First-principles data

CsK2MnCl5 (space group I4/mcm, #140)
functional: r2SCAN + SOC
magnetic anisotropy energy density: -0.0085 MJ/m³
MAE: -0.014 meV per magnetic atom

TiPt8 (space group I4/mmm, #139)
functional: r2SCAN meta-GGA
DOS at EF with SOC: 0.95 per eV per atom
atomization energy per atom with SOC: 5.56 eV atom⁻¹

TlCdAlF6 (space group Imma)
functional: r2SCAN meta-GGA
per-atom electron population of the occupied Tl(6s) states: 1.9
centroid of the occupied Tl 6s PDOS (E_VBM = 0): -1.26 eV
per-atom electron population of the occupied Tl(6p) states: 0.3
centroid of the occupied Tl 6p PDOS (E_VBM = 0): -2.42 eV
per-atom electron population of the occupied Cd(4d) states: 10
centroid of the occupied Cd 4d PDOS (E_VBM = 0): -5.15 eV

KRhTe2 (space group R-3m)
functional: r2SCAN meta-GGA
bandgap (r2SCAN, SOC not included): 0.75 eV